Computed values

Q: What does B3LYP give for CdI2-type germanium diiodide (remark: it relaxed far from the starting structure)?
A: The enthalpy of formation is -0.4 eV per atom.
Measurements on it find a formation enthalpy of -92 kJ/mol (298 K).